## Al3SbTe3 (space group Pna21)
derived from HSE06, and from the study of doping limits (r2SCAN+rVV10, against HSE06's band edges) results
span between the two doping limits: 1.20 eV

## Na2NiTeO6 (space group R-3)
r2SCAN+rVV10 results
net magnetic moment: 0.0 μB per atom

## CaRhSi (space group Pnma)
r2SCAN meta-GGA results
net magnetic moment: 0.0 μB per atom

## MnPdGe (space group P-62m)
r2SCAN meta-GGA results
bulk modulus: 114 GPa

## Nb16Sn5C12 (space group P6_3/mmc)
r2SCAN+rVV10 results
net magnetic moment: 0.0 μB per atom

## ScHf3Co2 (space group Fd-3m)
BEEF-vdW results
net magnetic moment: 0.0 μB per atom

## CoHfO3 (space group R-3)
r2SCAN+U results
calculated band gap: 3.5 eV

## BaLaY4O8 (space group Pmn2_1)
r2SCAN meta-GGA results
density: 5.97 g/cm³
energy above competing phases: 59 meV/atom
cohesive energy: 6.80 eV/atom
states at Fermi level: 0.10 per eV per atom

## (001)-oriented Ag7Hg(AsO4)(SO4)Te2 surface (space group P2_1)
r2SCAN meta-GGA results
ionization potential: 6.2 eV

## PbBi6O4(PO4)4 (space group P-1)
r2SCAN meta-GGA results
net magnetic moment: 0.0 μB per atom

## magnesium tellurite molybdate (space group P2_12_12)
r2SCAN+rVV10 results
calculated band gap: 3.3 eV

## RaRhCu (space group Imma)
GGA-PBEsol results
bulk modulus: 83 GPa

## (11-20)-oriented Ba2Sr3Rh9P7 surface (space group P-6)
r2SCAN meta-GGA results
surface energy: 0.9 J/m²

## SrLaAlGeO6 (space group P4/nmm)
r2SCAN meta-GGA results
energy above competing phases: 22 meV/atom

## (10-17)-oriented Li3Sr2Bi surface (space group R-3m)
r2SCAN+rVV10 results
surface energy: 0.5 J/m²

## (001)-oriented PtGe3O8 surface (space group C2/m)
GGA-PBEsol results
remark: may be polar
surface energy: 1.4 J/m²

## WZ indium monoarsenide
r2SCAN meta-GGA results
net magnetic moment: 0.0 μB per atom

## SmDyAl2O6 (space group Pmn21), (010) surface
r2SCAN meta-GGA results
surface energy: 1.7 J/m²

## Ti11Ta7Sn9C12 (space group P31m)
r2SCAN meta-GGA results
bulk modulus: 158 GPa

## Mo2Os2Ir5Pt (space group C2/m)
r2SCAN meta-GGA results
bulk modulus: 364 GPa

## NaAB (space group Pbca)
G0W0@r2SCAN results
calculated band gap by G0W0: 7.54 eV

## LiSmSi (space group P4/nmm)
vdW-DF-cx results
volume: 20 Å³ per atom

## aluminum orthoarsenate (space group Cmmm)
r2SCAN+rVV10 results
bulk modulus: 243 GPa
experimental value: AlAsO4 (trigonal, P3121): bulk modulus = 36 GPa

## Nb8RuRh7Ge8 (space group F-43m)
r2SCAN meta-GGA results
volume: 18 Å³ per atom